Simulation summary

Crystal, Space group, Case, Theory, Remark, Result
LaCuHf2N4, Cmcm, "P substituting for N (next to 4 Hf), 1 in 16", DFT-r2SCAN, -, lattice constant a 3.366 Å; cell parameter along the b axis 11.10 Å; cell parameter along the c axis 11.23 Å; average distance from the dopant site to its 4 nearest neighbors 2.488 Å; lattice volume change on a per-atom basis 3.455 %
Au2 Cu4 Pd1 Sn5, "P3m1, #156", "neutral Pd on the Sn site (site 5 of 5), supercell size: 36 atoms, reference: pure elements", DFT-PBEsol, doubtful, ΔE_f 0.35 eV
Nb2 S8 V1 W1, "Pmm2, #25", "neutral vanadium on the Nb site (site 1 of 2), simulation box of 24 atoms", rVV10, -, D(E) averaged from about 0.4 eV below to about 0.4 eV above E_F 0.521 states/eV per atom; spin polarization P close to the Fermi level -9.24 %; total magnetic moment per cell 3.428 μB; maximum local spin moment 1.078 μB
Cs3 F6 Ga1, "R-3, #148", "(11-20) facet, t_film = 10.1 Å", DFT (LDA), "doubtful: the cells may differ in a second way, such as a distortion that only some of them made, so their differences needn't come from the stated change", calculated band gap 5.22 eV
Ba2InGa3, Fmmm, "neutral In-on-Ga antisite (site 1 of 2), 24-atom cell", TASK, -, D(E) averaged from about 0.4 eV below to about 0.4 eV above E_F 0.415 states/eV per atom
Hf3 Te2, "I4/mmm, #139", -, DFT (LDA), -, D(E) averaged from about 0.4 eV below to about 0.4 eV above E_F 0.615 states/eV per atom
S6 Y5, "C2/m, #12", "(010) facet, t_film = 5.8 Å", r2SCAN+SOC, -, E_vac − E_F 2.77 eV
Ca1 Ga3 Ir1, "I4mm, #107", -, DFT-PBEsol, -, "elastic stiffness c33 140.0 GPa; elastic stiffness c44 27.16 GPa; Poisson's ratio ν_H in the Hill approximation 0.360; speed of sound (longitudinal, polycrystalline) 3.852 km/s; aggregate shear-wave velocity V_S 1.800 km/s; Debye characteristic temperature from elastic data 226.2 K"
Al2 Hf2 Pt1, "P4/mbm, #127", "neutral Al vacancy, simulation box of 40 atoms", DFT-r2SCAN, -, D(E) averaged from about 0.4 eV below to about 0.4 eV above E_F 0.439 states/eV per atom
In2Ga4AsSb5, P3m1, -, DFT-PBEsol, -, calculated energy separation between the highest filled and lowest empty states 0.000 eV
Pt3Cu, R-3m, "(11-20) surface, 8.2 Å film", DFT-PBEsol, -, D(E) averaged from about 0.2 eV below to about 0.2 eV above E_F 1.572 states/eV per atom
Cu1 Hf1 Pt2, "I4/mmm, #139", "(100) facet, t_film = 4.0 Å", DFT-r2SCAN, -, surface energy σ 2.24 J/m^2
D019 MoIr3, -, "Pd at the Ir position, 1-in-18 replacement", DFT-r2SCAN, -, energy of substitution 0.80 eV
Au1 Mg4 Pd2 Rh1, "R-3m, #166", "(11-20) facet, t_film = 11.1 Å", DFT-r2SCAN, -, E_vac − E_F 4.18 eV
Ca2 Cu1 Pt4 Si3, "P-4m2, #115", "neutral Ca on the Si site (4-fold site), supercell size: 30 atoms, reference: pure elements", PET-OMat-S (machine-learned potential), -, ΔE_f 0.80 eV
As2 Ca2 Pt1, "C2/m, #12", "(001) facet, t_film = 9.6 Å", DFT-r2SCAN, -, ⟨d_NN⟩ 2.714 Å; slab thickness between the outermost nuclei 7.908 Å; min. internuclear distance 2.509 Å